compound & space group & system & method & remark & result \\
\hline
Ba2Sr6Ca(100) & C2/m & 12.5 Å film & LDA & doubtful & density of states within about 0.2 eV of the Fermi energy 1.263 states/eV per atom \\
Ba4SrCa3Bi4 & I-42m & - & HSE06 & - & density of states within about 0.4 eV of the Fermi energy 1.038 states/eV per atom; highest phonon frequency at q = 0 for the cell used in the calculation 177.7 cm-1; excess enthalpy over a mechanical mixture of P4/nmm BaCaBi and P4/nmm BaSrBi 4.511 meV atom⁻¹ \\